Calculated properties

monoclinic ZrCu2STe2 (No. 12)
functional: PBEsol
remark: doubtful: the gap is so narrow that the bands may be inverted
reciprocal of the direction-averaged inverse hole effective mass: 0.297 m0

monoclinic MoW2S4Te2 (No. 8), atomically thin sheet, 2 layers thick
functional: r2SCAN+rVV10
reciprocal of the direction-averaged inverse hole effective mass: 2.338 m0

tetragonal TlHBr2 (No. 140)
functional: r²SCAN
reciprocal of the direction-averaged inverse hole effective mass: 0.601 m0

InGa3Al2AsSb5 (P1)
functional: r²SCAN
reciprocal of the direction-averaged inverse hole effective mass: 0.106 m0
formation energy referenced to the C2 phases of Ga4Al2AsSb5 and In4Al2AsSb5: 9.571 meV per atom

α-MnSO4
functional: r²SCAN
reciprocal of the direction-averaged inverse hole effective mass: 1.291 m0
maximum local spin moment: 4.599 μ_B
experimental value: ordered moment = 4.8 μB (orthorhombic, for Mn, 4.2 K)

monoclinic Na3HClF (No. 12)
functional: HSEsol
remark: doubtful
reciprocal of the direction-averaged inverse hole effective mass: 2.167 m0

rhombohedral ZrSe2 (No. 166), atomically thin sheet, 4 layers thick
functional: rVV10
remark: doubtful: the gap is so narrow that the bands may be inverted
reciprocal of the direction-averaged inverse hole effective mass: 0.185 m0

orthorhombic ZrHfBa4O8 (No. 65)
functional: PBEsol
reciprocal of the direction-averaged inverse hole effective mass: 1.483 m0
formation energy referenced to the I4/mmm phases of Ba2ZrO4 and Ba2HfO4: -0.127 meV per atom

cubic PbIrNb (No. 216)
functional: LDA
remark: doubtful
reciprocal of the direction-averaged inverse hole effective mass: 0.360 m0

In2Po5 (C2/m), sheet, 1 layer
functional: rVV10
reciprocal of the direction-averaged inverse hole effective mass: 1.281 m0

trigonal TiLi2F6 (No. 162)
functional: r²SCAN
remark: doubtful
reciprocal of the direction-averaged inverse hole effective mass: 2.201 m0

monoclinic CoCl3 (No. 12), atomically thin sheet, 2 layers thick
functional: r2SCAN+rVV10
remark: doubtful
reciprocal of the direction-averaged inverse hole effective mass: 3.040 m0

RbKNaSb (F-43m)
functional: r²SCAN
reciprocal of the direction-averaged inverse hole effective mass: 0.408 m0

cubic Sr4Po3S (No. 221)
functional: HSE06
reciprocal of the direction-averaged inverse hole effective mass: 0.301 m0
GH: 21.40 GPa
Young's modulus (Voigt–Reuss–Hill average): 52.97 GPa
highest Γ-point phonon frequency of the simulation cell: 134.3 1/cm
Hill-averaged Poisson ratio: 0.238
polycrystalline longitudinal sound velocity: 3.324 km/s

monoclinic CoI3 (No. 12), atomically thin sheet, 3 layers thick
functional: r2SCAN+rVV10
remark: doubtful
reciprocal of the direction-averaged inverse hole effective mass: 0.815 m0

BaHfSn2O7 (C2)
functional: HSE06
reciprocal of the direction-averaged inverse hole effective mass: 2.011 m0